DFT results

methylated amorphous SiO<sub>2</sub> with 2.8 × 10¹⁴ Si-CH<sub>3</sub>/cm² and 1.4 × 10¹⁴ OH/cm² (SiOCH model), reaction O-H* + Si(OH)(OtBu)3 → O-Si(OtBu)3* + H2O (Si(OH)(OtBu)3 = tris(tert-butoxy)(hydroxy)silane), supercell area of 1.45 nm² | r2SCAN+rVV10 (remark: this method missed its lab check on barriers; one patch of a glass that a learned potential made; the slab may have a lower form) | activation barrier relative to the adsorbed state 1.66 eV | transition-state energy referenced to the reactants at infinite separation 0.58 eV
otherwise unpassivated Si(001)-(2×1), reaction SnH2* → SnH* + H* (decomposition of an adsorbed fragment; the group's H moves to a surface Si atom that is bonded to its site) bridging neighbouring atoms of two dimers in one row (Si and Si), surface supercell of 2.36 nm² | rev-vdW-DF2//r2SCAN+rVV10 (remark: r2SCAN+rVV10 missed its lab check on barriers; a state with two lone dangling bonds may have a lower, spin-polarized form) | ΔE‡ 0.30 eV | reverse barrier 0.97 eV